Calculated properties

scalar-relativistic ωB97M-V predicts that an isolated pair of neutral Cu and Pb atoms (lowest electronic state found, head-on collision, by centre-of-mass energy) (remark: not checked against measurements; lacks spin-orbit coupling, which matters here) has a r_min at 1 eV of 1.932 Å, a r_min at 3 eV of 1.829 Å, a r_min at 10 eV of 1.638 Å, a r_min at 30 eV of 1.411 Å, a r_min at 100 eV of 1.150 Å and a r_min at 300 eV of 0.911 Å.
r2SCAN+rVV10 gives the 180° domain wall on (100) in polar orthorhombic (Pca21) ZrO2 (with the tetragonal pattern reversed and the polar layers in register, strained across the polar axis by -3% along a and 0% along b) a mean bond distance around Zr atoms in the domain interior of 2.146 Å, a mean Zr bond length at the domain wall of 2.157 Å and a mean zirconium bond length at the transition state of the moving domain wall of 2.147 Å.
rev-vdW-DF2 predicts that an ordered monolayer of the phosphonic acid C4H11O3P (R-PO(OH)2 → RPO3H* + ½ H2, R = butyl) on (110) face of bare molybdenum (remark: not checked against measurements; a small difference, which magnifies errors) has a grafting energy per additional molecule between grafting densities of 3.58 and 4.09 nm⁻² (negative = favourable) of -3.1 eV and a grafting energy per additional molecule between grafting densities of 4.09 and 4.77 nm⁻² (negative = favourable) of -3.8 eV.
HSE06 (partly with r2SCAN force constants) + T-matrix and Boltzmann transport predicts that a Be dopant on a Zn site in zincblende ZnSe (defect conc. 1E20/cm³, charge 0) (remark: the same calculation in r2SCAN missed its lab check; a lower structure may have been missed; this charge state may not be the stable one) has a reduction in lattice thermal conductivity at 300 K of 15 % and an excess thermal resistivity at 300 K of 10 m K/kW.
DD-PBE0 on HSE06 geometries gives the Si vacancy complexed with interstitial H in 4H-SiC (4H polytype, charge 0, spin 3/2, on the hexagonal site of Si, about C3v symmetry, nucleus: Si with 4 C at 1.84 to 1.89 Å, 1.84 Å from the atom with the most spin, mean of 6 alike) (remark: a state with opposed spins is lower; not HSE06's ground state) an atomic spin population (Voronoi partitioning) of 0.011 electrons.
vdW-DF2 predicts that H adatom on a bare Pt(111) slab (θ = 0.94 nm⁻²) has a shortest H(adsorbate)-Pt(surface) bond length of 1.90 Å.
r2SCAN meta-GGA predicts that a Ni dopant on a N site in TiN in Fm-3m (chemical potentials bounded by the elemental phases or spontaneous vacancy formation, competing compounds not considered) (remark: not checked against measurements) has a Ni impurity formation energy in the Ti-rich limit, referenced to bulk Ni of 2.60 eV and a Ni impurity formation energy in the N-rich limit, referenced to bulk Ni of 4.82 eV.
r2SCAN meta-GGA gives a Ga dangling bond (backed by three N) with added H near the interface of SiO2 on the polar faces of Al0.25Ga0.75N (0.5 Å into Al0.25Ga0.75N from its metal-face (0001) plane, which forms interface 1 with SiO2) (remark: one site in one model; a lower structure may be missing; not checked against measurements) a reaction energy ΔE of passivation by atom exchange with H2 molecules, for a Fermi level in the middle of the Al0.25Ga0.75N band gap (ΔE < 0 if exothermic) of -0.02 eV.
RPBE + defect scattering theory predicts that interstitial H in MoSi2 in I4/mmm (remark: not checked against measurements; only the initial slope, as a whole at.% may add far less; may not be converged with the cell's size) has an average residual resistivity per at.% over crystal directions, dilute limit of 10.2 μΩ cm per at.%.
r2SCAN + T-matrix and Boltzmann transport gives the oxygen monovacancy (V_O) in c-In2O3 (charge state q = 0) (remark: this method missed its lab check; a lower structure may have been missed; this charge state may not be the stable one) a critical defect concentration for a 10% drop in κL at 300 K of 1.8e+19 per cm³ and a critical defect concentration for a 50% drop in κL at 300 K of 5e+20 per cm³.
PW6B95-D3(BJ)//ωB97X-D3(BJ) predicts that the exchange reaction RuF5(g) + Si2H6(g) → RuHF4(g) + SiH3SiH2F(g) (remark: not checked against measurements) has an enthalpy of reaction at 298 K of -202.2 kJ mol⁻¹.
LAK predicts that Pt3O4 in Pm-3n (relaxed using the r2SCAN functional) has a mean Fermi velocity vF of 3.85 ×10⁵ m/s.
transition-state theory on HSE06-D3(BJ)//r2SCAN+rVV10 (no better than guessing on published processes) gives the initial uptake of MoCl5 after the inhibitor 3-hexyne (100 Pa; a full layer wherever it stays) on amorphous MoO3 surface (4.1 OH nm⁻²) representing the native oxide on Mo relative to the amorphous SiO2 surface (4.1 OH nm⁻²) (gas-phase precursor at a pressure of 10 Pa) (remark: r2SCAN+rVV10 missed its lab check on sticking probabilities; first steps on ideal surfaces, not a film's selectivity; one patch of a glass that a learned potential made; the limits are for a further step that takes 1 s or no time; the slab has a lower form; this approach missed its lab check on selectivity; uptake on SiO2 may be too low; uptake on oxidised Mo is rough) a lower bound on log10 of the oxidized Mo:SiO2 uptake-rate ratio at 250 °C of -4.1, a lower bound on log10 of the oxidized Mo:SiO2 uptake-rate ratio at 550 °C of -2.7, a log10(rox-Mo/r_SiO2) upper bound (250 °C) of -1.7 and a log10(rox-Mo/r_SiO2) upper bound (550 °C) of -1.2.
PBE0-D3(BJ)//ωB97X-D3(BJ) gives the gas-phase dissociative electron attachment e⁻ + HfH(NMe2)3 → HfH(NMe2)2 + NMe2⁻ (remark: not checked against measurements) a thermochemical threshold at 0 K of 3.72 eV.
optB88-vdW//r2SCAN+rVV10 gives the reaction [C8H17O3P]H* + RuO4 → [C8H17O3P]ORuO2(OH)* at a full inhibitor layer of octylphosphonic acid (bound by OctPO3H2 + NH2* → PC8H18O3* + NH3; 4.3 per nm²), less one molecule per cell, on a-Si3N4 with 4.3 NH2/nm² and 4.3 NH/nm² (1.16 nm² surface unit cell) (remark: not checked against measurements; its edge-sharing tetrahedra may be unusually reactive; one patch of a glass that a learned potential made; the reference layer relaxed to a lower form; the slab has a lower form) an adsorbed-product state energy with respect to the isolated reactants of -1.04 eV.
r2SCAN+rVV10 predicts that the reaction O-H* + AlMe3 → O-AlMe2* + CH4 (AlMe3 = trimethylaluminium) on Cu2O(100) with a bridging OH density of 5.6 nm⁻², as a model of the native oxide on Cu (1.43 nm² surface unit cell) (remark: not checked against measurements) has an adsorbed-product state energy with respect to the isolated reactants of -2.33 eV, a reaction energy including product desorption, relative to the separated reactants of -2.04 eV, an energy of the separated products relative to the separated reactants, with surface annealing of -2.41 eV and a ΔE_des (gaseous product) of 0.30 eV.
HSE06 hybrid DFT gives a +2 charged peroxide defect (self-trapped holes) in amorphous indium gallium zinc oxide (In:Ga:Zn = 1:3:6) (within a few Å of an O site at the valence band maximum, originally coordinated to four Zn atoms at 1.95, 1.96, 2.04 and 2.06 Å) (remark: a learned potential made the glass; not checked against measurements, and a related check on crystals missed; one site in one model) a (0/2+) level's depth below the conduction band minimum of 2.17 eV and a (0/2+) level relative to the valence band maximum of 0.45 eV.
PBE0-D3(BJ)//ωB97X-D3(BJ) gives the gas-phase dissociative ionization e⁻ + SiF2ClI → SiF2Cl⁺ + I + 2 e⁻ (remark: not checked against measurements) a thermochemical threshold at 0 K of 11.92 eV.
scalar-relativistic Hartree-Fock gives a two-atom system of uncharged Br and Pb in free space (lowest electronic state obtained, classical binary collision, repulsive part of the potential only, energy in the centre-of-mass frame) (remark: not checked against measurements) a σm at 100 eV of 5.44 Å², a σm at 300 eV of 3.45 Å², a σm at 1000 eV of 1.96 Å² and a σm at 3000 eV of 1.07 Å².
r2SCAN+rVV10 gives rutile TiO2 with 1 Ba for Ti and 1 O vacancy in 8 formula units (lowest arrangement found, stress-free, space group Cm, the ideal rutile cell's axes a ≤ b) (remark: this method missed its lab check; the rutile cell is partly reconstructed; undoped rutile TiO2 comes out much too soft) a polar soft-mode frequency ωSM along a of 240 cm-1, a soft-mode frequency along the b axis of 240 cm-1, a soft phonon frequency for polarization along c of 212 cm-1, a soft-mode fraction of the ionic dielectric constant along a of 0.17, a relative contribution of the soft mode to the lattice dielectric constant along b of 0.17 and a Δε_soft/ε_ion along c of 0.23.
r2SCAN+rVV10 gives TiI4 adsorbed on α-cristobalite SiO2(101) with 4.9 single silanols per nm² (coverage 0.61 per nm², intact) a shortest Ti(adsorbate)-O(surface) bond length of 2.26 Å, a shortest H···I hydrogen-bond distance (surface O-H donor) of 2.77 Å and a largest change in iodine-titanium bond length on adsorption of 0.103 Å.
RPBE//rev-vdW-DF2 predicts that ring scission of cyclo[CCCHCHCH]* giving the open chain CHCHCHCC* on Si-terminated CoSi2(111) (remark: not checked against measurements) has a ΔE of reaction with adsorbates at infinite separation of 0.66 eV.
LAK ΔSCF on r2SCAN geometries predicts that an In atom (neighbours O at 2.07, 2.11, 2.11, 2.19 and 2.25 Å; nearest metal In at 3.16 Å; 2.31 Å from the defect) at an O vacancy (charge +2; the missing O was bonded to 3 In; nearest metals In at 2.2 Å, In at 2.3 Å, In at 2.3 Å, In at 3.6 Å and In at 3.6 Å) in amorphous oxide of In and Ga in the atomic ratio 3:1 (remark: not checked against measurements; a learned potential made the glass; without the cell's charged background, about 0.2 eV higher per unit of positive charge) has an In 3d XPS binding energy shift vs. the mean over In atoms in the defect-free film of 0.26 eV.
ωB97M-V/SMD//B3LYP-D4 gives the aqueous cleavage of the Si-Si bond of SiH3-SiH3 (a cluster model of silicon) by F⁻ with NH4⁺ (3 additional explicit water molecules, 1 M preassociated etchant, associative pathway) (remark: this method missed its lab check; no saddle was found, so a constrained structure stands in for it) an electronic energy of the second transition state (Si–Si bond breaking) with respect to the isolated reactants of 40.6 kJ mol⁻¹ and an electronic energy of the third transition state (formation of the Si–O bond) with respect to the isolated reactants of 46.5 kJ mol⁻¹.
r2SCAN meta-GGA gives (Mg, Si)-codoped w-AlN with Mg on 16.7% and Si on 16.7% of cation sites ((0001) film, +1% biaxial strain, one Al32Mg8Si8N48 SQS) (remark: the same calculation in r2SCAN+rVV10 missed its lab check) an electromechanical coupling coefficient k_t² of 8.5 %.
r2SCAN+rVV10//rev-vdW-DF2 predicts that the decomposition of chemisorbed or physisorbed SiH2 to surface-bound SiH and H on Co/Si-terminated CoSi(100) (remark: not checked against measurements; the slab's lower magnetic state isn't used) has a ΔE of reaction with adsorbates at infinite separation of 0.40 eV.
DLPNO-CCSD(T)/CBS//B3LYP-D4 plus ωB97M-V/SMD solvation predicts that the HF + Ge(OH)(GeH3)3 reaction yielding GeH4 + GeF(OH)(GeH3)2 in water (1 M in pure H2O, no dissociation, no explicit solvent waters) (remark: checked against only a few measurements; the continuum hydrates HF too weakly) has a free-energy change ΔG from reactants to products at 25 °C of -34.5 kJ mol⁻¹.
r2SCAN+rVV10 predicts that a W dopant on an In site in zincblende InP (remark: this charge state isn't settled) has a nearest-neighbour W–P distance, charge state 0 of 2.36 Å and a W off-site displacement, q = 0 of 0.02 Å.
HSE06 hybrid DFT gives Cu on Si's site in Si2N2O in Cmc21 (charge -2, spin 1/2, about C1 symmetry, nucleus: N with 2 Si at 1.65 Å and 1 Cu at 1.89 Å, 1.89 Å from the atom with the most spin) an isotropic part of the nitrogen-14 hyperfine tensor of 8.31 MHz, a nitrogen-14 anisotropic hyperfine parameter (A∥ − a)/2 of 3.61 MHz, a CQ(¹⁴N) of -1.15 MHz, an EFG asymmetry (Vxx − Vyy)/Vzz of 0.65, an atomic spin population (Voronoi partitioning) of 0.066 electrons and a s-projected spin magnetization within the atom's PAW sphere of 0.003 electrons.
ωB97M-V//ωB97X-D3(BJ) predicts that gaseous IrI (name: iridium monoiodide) (remark: not checked against measurements) has a vertical ionization energy of 8.59 eV.
a collision-limit estimate on CCSD(T)//PBE0-D3(BJ) predicts that the gas-phase reaction [Be(OMe)2]2 → 2 Be(OMe)2 (remark: not checked against measurements) has a log10(k∞,max/s⁻¹) at 200 °C of -4.5, a log10(k∞,max/s⁻¹) at 300 °C of 0.1 and a log10(k∞,max/s⁻¹) at 400 °C of 3.2.
r2SCAN meta-GGA predicts that bismuth interstitial in methylated silica glass (SiCOH) with two methyls per three silicon atoms (defect charge 0, ensemble average over cells) (remark: the glass is a bond-switching model) has a Q_Bader(Bi) at the saddle point of the migration path of 0.17 e, a total magnetic moment at the transition state of migration of 2 μ_B, a distance from Bi to its nearest atom at the transition state of migration of 2.48 Å and an E_strain of the glass (transition state of migration) of 0.92 eV.